Calculated properties

lanthanum iron zirconium nitride (LaFeZr$_2$N$_4$) in Cmcm, orthorhombic was studied in r²SCAN, where its largest sphere-integrated spin magnetic moment equals 2.35 μB. cobalt germanide (CoGe) in Pnma, orthorhombic was studied in r²SCAN, where its largest sphere-integrated spin magnetic moment equals 1.02 μB and its E(best non-AM order) − E(best AM order) equals -57 meV per magnetic atom. K$_3$Fe(CN)$_6$ in P2$_1$/c, monoclinic was studied in r²SCAN, where its largest sphere-integrated spin magnetic moment equals 0.88 μB and its E(best non-AM order) − E(best AM order) equals 0.0 meV per magnetic atom. Within r²SCAN, Fe4SnSb12 in Im-3 is found to have a largest sphere-integrated spin magnetic moment of 1.72 μB and an E(best non-AM order) − E(best AM order) of -16 meV per magnetic atom. intermetallic Zr$_6$FeCu in I4/mmm, tetragonal was studied in r²SCAN, where its largest sphere-integrated spin magnetic moment equals 1.68 μB. intermetallic VCr$_3$Ir$_4$ in I4/mmm, tetragonal was studied in r²SCAN, where its largest sphere-integrated spin magnetic moment equals 2.73 μB. Within r2SCAN+U, barium chromium tantalum oxide (Ba$_3$Cr$_2$TaO$_9$) in Ama2, orthorhombic is found to have a largest sphere-integrated spin magnetic moment of 2.09 μB, a mean spin splitting ⟨ΔE$_s$⟩ of the filled bands (topmost 1 eV) of 0.053 eV, a mean spin-splitting energy over the first 1 eV of the unoccupied bands of 0.11 eV and an E(best non-AM order) − E(best AM order) of 1.0 meV per magnetic atom. intermetallic CrIr$_3$ in Pmmn, orthorhombic was studied in r²SCAN, where its largest sphere-integrated spin magnetic moment equals 2.16 μB. Within r2SCAN+U+rVV10, calcium iron iodide (CaFe$_2$I$_8$) in C2/m, monoclinic is found to have a largest sphere-integrated spin magnetic moment of 3.81 μB. Within r²SCAN, intermetallic TiCo$_4$Ga$_3$ in I4/mmm, tetragonal is found to have a largest sphere-integrated spin magnetic moment of 0.96 μB. Y3FeIn2Al3 in P-62m was studied in r²SCAN, where its largest sphere-integrated spin magnetic moment equals 2.41 μB. europium rhodium phosphide (EuRh$_2$P$_2$) in I4/mmm, tetragonal was studied in r²SCAN, where its largest sphere-integrated spin magnetic moment equals 6.65 μB.